crystal, space group, case, functional, remark, result
In3GaN4, Pm, "neutral In-on-Ga antisite, 32-atom cell", DFT-PBE, -, mean outward displacement of first-shell atoms from the defect site 0.160 Å; largest displacement of a host atom 0.169 Å
ordered Sn₀.₅Si₂Ge₁.₅C, Cm, "neutral v_C (next to 2 Si), supercell of 30 atoms", DFT (r2SCAN), doubtful: the result may have an error that comes from the set-up or the analysis, mean outward displacement of first-shell atoms from the defect site -0.361 Å
MgZnO2, R3m, "neutral O vacancy (next to 1 Mg and 3 Zn), 28-atom cell", DFT-PBEsol, -, mean outward displacement of first-shell atoms from the defect site -0.142 Å; largest displacement of a host atom 0.208 Å
ordered Hf₀.₁₂₅Ti₀.₈₇₅Si, Fmmm, "neutral v_Si (site 2 of 2), supercell of 32 atoms", DFT (r2SCAN), -, mean outward displacement of first-shell atoms from the defect site -0.017 Å; largest displacement of a host atom 0.093 Å
Li2MgPb, Fm-3m, "neutral Li vacancy, 32-atom cell", DFT (r2SCAN), -, mean outward displacement of first-shell atoms from the defect site -0.216 Å; largest displacement of a host atom 0.439 Å
BaSr4O5, Immm, "neutral O vacancy (site 1 of 3), 30-atom cell", DFT-PBEsol, -, mean outward displacement of first-shell atoms from the defect site 0.088 Å; largest displacement of a host atom 0.103 Å
ordered PtGe₀.₂₅Si₀.₇₅, Pm, "neutral v_Pt (site 3 of 4), supercell of 32 atoms", DFT-PBEsol, -, mean outward displacement of first-shell atoms from the defect site -0.101 Å; largest displacement of a host atom 0.299 Å
ordered Hg₀.₄Zn₀.₆S₀.₈Se₀.₂, Cm, "neutral Zn_Hg (next to 4 S), supercell of 30 atoms", DFT-PBEsol, -, mean outward displacement of first-shell atoms from the defect site -0.177 Å; largest displacement of a host atom 0.201 Å
NbWS2Te2, P-6m2, "neutral W vacancy, 24-atom cell", PBE+D3(BJ), -, mean outward displacement of first-shell atoms from the defect site -0.102 Å; largest displacement of a host atom 0.102 Å
rock-salt lead(II) selenide, Fm3̄m, "neutral v_Se, supercell of 32 atoms", DFT-PBEsol, -, mean outward displacement of first-shell atoms from the defect site 0.001 Å; largest displacement of a host atom 0.001 Å
Ge5Si3, P1, "neutral Ge-on-Si antisite (site 2 of 3), 32-atom cell", DFT-PBEsol, -, mean outward displacement of first-shell atoms from the defect site 0.040 Å; largest displacement of a host atom 0.041 Å
Ta2TiC3, I4/mmm, "neutral Ti vacancy, 30-atom cell", DFT-PBEsol, -, mean outward displacement of first-shell atoms from the defect site 0.058 Å; largest displacement of a host atom 0.078 Å
Hg₃STe₂, P3m1, "neutral Hg_S, supercell of 24 atoms", DFT (r2SCAN), -, mean outward displacement of first-shell atoms from the defect site 0.253 Å; largest displacement of a host atom 0.600 Å
ordered Sn₀.₁₂₅Si₀.₈₇₅, R3, "neutral v_Si (next to 3 Si), supercell of 32 atoms", DFT-PBEsol, -, mean outward displacement of first-shell atoms from the defect site 0.031 Å; largest displacement of a host atom 1.269 Å
YAuSn, P6₃mc, "neutral Y_Au, supercell of 36 atoms", DFT (r2SCAN), -, mean outward displacement of first-shell atoms from the defect site -0.043 Å; largest displacement of a host atom 0.200 Å
Y2ScInN4, R3m, "neutral N vacancy (next to 6 Y), 32-atom cell", DFT-PBEsol, -, mean outward displacement of first-shell atoms from the defect site 0.056 Å; largest displacement of a host atom 0.063 Å